Q: What does DD-r2SCAN give for N on O's site next to Y on Zr's site in ZrSiO4 in I41/amd (in its lowest form at each charge) (remark: the pair may not be bound; not checked against measurements)?
A: The minimum principal component of the elastic dipole tensor, charge state -2, Fermi level at the valence band maximum (positive for expansion) is 16.9 eV, the elastic dipole tensor, middle principal component, q = -2, E_F at VBM, positive if the defect expands the lattice is 17.0 eV and the largest elastic dipole eigenvalue at charge -2, Fermi energy at the valence-band maximum (positive if the lattice expands) is 23.1 eV.

Task: estimate the DD-PBE0 on HSE06 geometries result for interstitial H next to substitutional La on the Zr site (H_i–La_Zr) in ordered Hf0.5Zr0.5O2 in No. 7 (polar orthorhombic phase, Hf and Zr in alternate (001) planes, charge +1, spin 1/2, about C1 symmetry, nucleus: Zr with 7 O at 2.02 to 2.27 Å, 2.12 Å from the atom with the most spin) (remark: a lower, rearranged state exists; the isotropic part lacks core polarization).
Answer: anisotropic component (A∥ − A_iso)/2 of the ⁹¹Zr hyperfine tensor -0.81 MHz

Q: What does B2GP-PLYP-D3(BJ)//ωB97X-D3(BJ) give for the gas-phase dissociation Pt(CO)3(SMe2) → Pt(CO)3 + Me2S (remark: not checked against measurements)?
A: The energy required to break the bond at T = 0 K is 0.64 eV.

Q: What does r2SCAN+rVV10 give for the reaction Al-N-H* + BCl3 → Al-N-BCl2* + HCl (next cycle's ligand exchange; following N-H* + AlMe3 → N-AlMe2* + CH4 and then N-AlMe2* + NH3 → N-AlMe(NH2)* + CH4 and then N-AlMe(NH2)* + NH3 → N-Al(NH2)2* + CH4; the grafted Al is bonded to one N and two NH2 of the surface) on β-Si3N4(0001) functionalized with 6.0 NH2 and 6.0 NH per square nanometer (1.50 nm² cell)?
A: The saddle-point distance R(B···N) of the bond formed in the reaction is 1.41 Å, the TS bond length of the scissile N-H bond is 1.95 Å and the TS bond length of the scissile B-Cl bond is 2.51 Å.

Q: What does r2SCAN give for substitutional Re on the In site (Re_In) in bixbyite In2O3 (on the In site with 6 O neighbours at a mean 2.18 Å, net spin 2 μB at charge +2 and 3 μB at charge +1, in a metastable form at charge +2)?
A: The mass-weighted atomic displacement between the relaxed +2 and +1 charge states is 1.58 amu^½ Å and the max. atomic displacement, +2/+1 is 0.13 Å.

Task: estimate the r2SCAN result for La on Hf's site next to interstitial H in monoclinic HfO2 in P21/c (charge -2, C1 symmetry, local vibrational mode: the 3rd highest of 3).
Answer: fraction of the mode's kinetic energy localized on the defect's H atom 0.85, normalized kinetic energy distribution (KED) weight in the mode for a neighboring O atom 2.30 Å away from the defect's H 0.07 and normalized kinetic energy distribution (KED) weight in the mode for a neighboring O atom 2.25 Å away from the defect's H 0.03

Q: What does ωB97M-V/SMD//B3LYP-D4 with no outer waters give for the Ag(C2O4)2³⁻ ion in water solution (roughly T-shaped, singlet, ligand bound by 3 carboxyl O; ligand, in any protonation state: oxalate)?
A: The WBI_min(Ag–O_carboxyl) is 0.09 and the largest Wiberg bond index between Ag and a carboxyl O of the ligand is 0.21.

Task: estimate the HSE06 result for Sc on Al's site next to Y on Al's site in wurtzite AlN in P63mc (charge -1, spin 1/2, about C1 symmetry, nucleus: Al with 4 N at 1.85 to 1.90 Å, 5.4 Å from the atom with the most spin).
Answer: ²⁷Al C_Q -2.77 MHz, EFG asymmetry parameter η 0.28, Voronoi atomic spin population ρ 0.004 electrons, PAW-sphere s spin population of the atom 0.002 electrons and net p-electron spin within the atom's projector augmented-wave sphere 0.001 electrons